DFT results

## Ga3Zn3Mg2 in #47
r2SCAN results
lightness (L*): 94
colour parameter a*: 0.00
CIELAB b*: 0.00
chroma C*: 0.00

## SnCuF6 in #2
r2SCAN results
energy above hull (E_hull): 0.0 meV/atom
cohesive energy per atom: 3.93 eV atom⁻¹
density ρ: 4.68 g/cm^3
E_form (SOC): -2.373 eV atom⁻¹